PBEsol on r2SCAN+rVV10 geometries run on SrTiO₃ crystallized in a perovskite lattice, (110) film clamped to the lattice of LaNiO3, space group Imm2, pseudocubic axes a ≤ b (remark: this method missed its lab check) finished: aa component of the electronic dielectric tensor = 6.33, electronic dielectric constant ε∞ along b = 6.33, optical permittivity ε∞ along c = 6.32
PBEsol on r2SCAN+rVV10 geometries run on TiO₂ (anatase, 8 f.u.) with 2 of the Ti sites occupied by Al and 1 of the O sites vacant, lowest arrangement found, (001) film at -2% biaxial strain, space group P1, the ideal anatase cell's axes a ≤ b (remark: this method missed its lab check; the anatase cell is partly reconstructed; functionals give different forms of the anatase cell) finished: aa component of the electronic dielectric tensor = 6.00, electronic dielectric constant ε∞ along b = 6.06, optical permittivity ε∞ along c = 5.86
r2SCAN+rVV10 run on LaLuO₃ crystallized in a perovskite lattice, SG Pnma, σij = 0, pseudocubic a ≤ b ≤ c (remark: not checked against measurements; from finite fields, so perhaps 2-3% low) finished: aa component of the electronic dielectric tensor = 4.11, electronic dielectric constant ε∞ along b = 4.32, optical permittivity ε∞ along c = 4.32
DFT-PBEsol run on SrHfO₃ crystallized in a perovskite lattice, epitaxial (110) film, 0% in-plane biaxial strain, P1̄ symmetry, axes apc ≤ bpc (remark: the same calculation in PBEsol on the r2SCAN+rVV10 structure missed its lab check) finished: aa component of the electronic dielectric tensor = 4.42, electronic dielectric constant ε∞ along b = 4.45, optical permittivity ε∞ along c = 4.45